At the PBEsol on HSE06 geometries level, the vacancy–B complex (Vac_N–B_Al) in wurtzite AlN (charge +2, spin 1/2, about Cs symmetry, nucleus: Al with 4 N at 1.88 to 1.98 Å, 3.09 Å from the atom with the most spin) shows a ²⁷Al nuclear quadrupole coupling constant (NQCC) of 4.35 MHz and a ∫(ρ↑ − ρ↓) dV over the atom's Voronoi cell of 0.007 electrons.

At the r2SCAN on HSE06 geometries level, substitutional Ta on the Al site (Ta_Al) in alpha-Al2O3 (charge -3, spin 1/2, about C1 symmetry, nucleus: Al with 6 O at 1.86 to 2.07 Å, 3.59 Å from the atom with the most spin) (remark: this charge is never the stable one) shows a ²⁷Al nuclear quadrupole coupling constant (NQCC) of 4.38 MHz and a ∫(ρ↑ − ρ↓) dV over the atom's Voronoi cell of 0.002 electrons.